[PBEsol] amorphous SiO2 slab bearing 4.1 OH per square nanometer of surface, band of the Si-O stretch of OH bonded to Si (mixed with the motion of the slab's own bonds; one mode per cell) at the reacting site before the step O-H* + O-Hf(OMe)3* → (O)2Hf(OMe)2* + MeOH (earlier: Hf(OMe)4 monomer binds at O-H and loses OMe as MeOH), 1.5 nm² surface cell (remark: not checked against measurements; one small patch, and a learned potential made the glass): surface-normal component of the infrared intensity per cell = 6.7 km/mol